Simulation summary

| crystal | symmetry | theory | coefficient of direct absorption for 589 nm light [per μm] | theoretical maximum power conversion efficiency of a 0.5 μm thick solar cell from direct absorption [%] |
|---|---|---|---|---|
| Rb2FeSnBr6 | Immm | r²SCAN+U+rVV10 shifted to the HSE06 gap | 0.00 | 7.8 |
| thiospinel CuFeCr$_4$S$_8$ | - | r²SCAN shifted to the HSE06 gap | 40 | 20.1 |
| Ra$_2$ZnPuO$_6$ | Fm$\bar{3}$m | r²SCAN shifted to the HSE06 gap | 0.00 | 5.9 |
| Zr$_3$Pd$_3$Sb$_4$ | I$\bar{4}$3d | r²SCAN shifted to the HSE06 gap | 72 | 21.2 |
| cubic K$_3$Bi | Fm$\bar{3}$m | r²SCAN+rVV10 shifted to the HSE06 gap | 17 | 24.3 |
| La3Ag3Sb4 | I-43d | r²SCAN+rVV10 shifted to the HSE06 gap | 62 | 23.0 |
| cubic Mg$_3$As$_2$ | Ia$\bar{3}$ | r²SCAN shifted to the HSE06 gap | 0.00 | 12.1 |
| LiBa$_4$Bi$_3$O$_{12}$ | Im$\bar{3}$m | r²SCAN shifted to the HSE06 gap | 0.012 | 13.3 |